| Compound | Symmetry | Case | Method | Remark | Result |
|---|---|---|---|---|---|
| copper at the coincidence-lattice interface between Mo(110) and bcc Ta(110) | - | solute coverage 1 atom per 0.63 nm², 9:8 coincidence cell, 19.5° rotation, Ta strained 1.1% and 1.1% | DFT (r2SCAN) | this method missed its lab check; an idealized interface, with no sites tried inside the Ta; an atom of the conductor has entered the other material | Rice-Wang change in the work of separation per solute atom (negative if embrittling) (solute on the Mo fracture surface) -1.00 eV; change in the work of separation per area (solute on the Mo fracture surface) -0.25 J/m² |
| two-atom system of uncharged Co and Mo in free space | - | collision: head-on, energy: CM frame, electronic state: lowest found | scalar-relativistic ωB97M-V | not checked against measurements | distance of closest approach (at 1 eV) 1.839 Å; distance of closest approach (at 3 eV) 1.645 Å; distance of closest approach (at 10 eV) 1.423 Å; distance of closest approach (at 30 eV) 1.228 Å; distance of closest approach (at 100 eV) 1.002 Å; distance of closest approach (at 300 eV) 0.798 Å |
| nitrogen substituting for oxygen in amorphous indium gallium oxide with In:Ga = 3:1 | - | charge -1, as a nitride ion, with N bonded to In at 2.10 Å, In at 2.18 Å, In at 2.20 Å, In at 2.33 Å | DFT (r2SCAN) | a learned potential made the glass | highest harmonic wavenumber of the defect's atoms, with the host held 605 cm-1; Bader charge of that N -1.55 e |
| cubic NiAl | Pm-3m | Fe substituting for Ni | PBEsol on r²SCAN geometries | - | magnetic moment of Fe 0.08 μB |
| SiO2 on Si0.75Ge0.25(001) pseudomorphic to Si | - | Si dangling bond (backed by two Si and one Ge, a model of the Pb1 centre) near the interface, 1.0 Å into the Si0.75Ge0.25 from interface 1, total charge 0, reaction: Si• + HCl → Si-Cl + H | HISS | one path at one site in one model; not checked against measurements | reaction energy (final less initial state) 1.24 eV |
| wurtzite Ga0.75Sc0.25N with B on 4.17% of the cation sites | - | stress-free, one quasi-random Ga34Sc12B2N48 cell | DFT-PBEsol | not checked against measurements | static permittivity perpendicular to c (at fixed strain) 11.18; static permittivity along c (at fixed strain) 13.70 |
| borophosphosilicate glass with three B and two P to 14 Si (modelled as Si28B6P4O75) | - | one HF molecule, at one cell's lowest site, centred 2.12 Å from the nearest atom of the undisturbed glass, closest contact H to O 1.47 Å | PBE0-D3(BJ) on r²SCAN+rVV10 geometries | not checked against measurements; the glass is a bond-switching model; for the intact gas, which may also react with the glass | solution energy (from the free gas, negative if bound) -0.38 eV |
| polar orthorhombic (Pca21) ZrO2 with Ce on 6.25% of the cation sites | - | in-plane lattice fixed to the polar phase's (111) plane at -2% biaxial strain, most stable orientation of this phase, one Zr30Ce2O64 special quasirandom structure | r²SCAN+rVV10 | not checked against measurements | shortest edge of the pseudocubic cell 5.064 Å; middle edge of the pseudocubic cell 5.080 Å; longest edge of the pseudocubic cell 5.238 Å |
| hydroxylated monoclinic HfO2(-111), with 2.3 terminal OH and 2.3 bridging OH per nm² | - | C atom (in C7H9Ru; bonded to 3 H and C) of the adsorbed product of the step O-H* + Ru(EtCp)(dmpd) → O-Ru(EtCp)* + Hdmpd (dmpd = 2,4-dimethylpentadienyl), coverage 0.76 per nm² | HSE06 ΔSCF on r²SCAN+rVV10 geometries | not checked against measurements; the product may have lower forms | core-level C 1s binding-energy shift (relative to C bonded to 3 H and C in gaseous Ru(EtCp)(dmpd), 1.52 Å from its heavy neighbour) -0.44 eV |
| hexagonal LuRh3B2 | P6/mmm | J ⟂ [0001] within the (10-10) surface plane, single crystal, Fuchs-Sondheimer-type diffuse surfaces with p = 0 | r²SCAN + a Boltzmann size-effect model | not checked against measurements; its bulk resistivity comes from a calculation that missed its lab check | thin-film resistivity at 295 K (5 nm thick) 115 μΩ cm; thin-film resistivity at 295 K (10 nm thick) 102 μΩ cm; thin-film resistivity at 295 K (20 nm thick) 95.2 μΩ cm |
| interstitial O at the (211) twin boundary in θ-CuAl2 | - | solute coverage of one atom per 0.74 nm² | DFT-PBEsol | not checked against measurements | Rice-Wang change in the work of separation per solute atom (negative if embrittling) (solute at its most stable site on either fracture surface) -0.24 eV |
| an isolated pair of neutral Na and Au atoms | - | lowest electronic state found | scalar-relativistic r²SCAN | - | highest occupied orbital energy (2 Å apart) -5.05 eV; highest occupied orbital energy (2.2 Å apart) -4.93 eV |
| β-Si3N4(0001) with 6.0 NH2 and 6.0 NH per nm² | - | reaction Hf-N-H* + SiH2I2 → Hf-N-SiH2I* + HI (next cycle's ligand exchange; following N-H* + HfCl4 → N-HfCl3* + HCl and then N-HfCl3* + NH3 → N-HfCl2(NH2)* + HCl and then N-HfCl2(NH2)* + NH3 → N-HfCl(NH2)2* + HCl and then N-HfCl(NH2)2* + NH3 → N-Hf(NH2)3* + HCl; the grafted Hf is bonded to one N and two NH2 of the surface), 1.50 nm² cell | r²SCAN+rVV10 | this method missed its lab check on barriers; a higher saddle may lie on the way | activation barrier (from the adsorbed state) 1.61 eV; transition-state energy (relative to the separated reactants) -0.34 eV; reverse barrier (from the adsorbed products) 2.02 eV; overall barrier (largest rise from any state to a later one, desorption included) 1.97 eV |
| BO_ads → B_ads + O_ads on tetragonal-phase WSi2(112), Si-terminated | - | - | r²SCAN+rVV10//rev-vdW-DF2 | not checked against measurements; an adsorbed atom has sunk below the surface; the surface itself rearranges | reaction energy (each species adsorbed separately) 0.26 eV |
| gaseous NiMe2(tmeda) | - | tmeda: tetramethylethylenediamine | r²SCAN-D4//PBE0-D3(BJ) | - | energy of the triplet relative to the singlet 65.7 kJ/mol |
| bare molybdenum(110) | - | full inhibitor layer of 2,2,6,6-tetramethyl-3,5-heptanedione (enol) (bound by Hthd → C11H19O2* + ½ H2), 1.3 molecules per nm² in a 1.54 nm² surface cell | r²SCAN+rVV10 | - | work function 3.37 eV |